DFT results

[HSE06 hybrid DFT] HgKC2N2I (space group Cmcm, #63), neutral antisite iodine on the mercury sublattice, supercell size: 28 atoms: calculated highest occupied to lowest unoccupied eigenvalue gap = 0.000 eV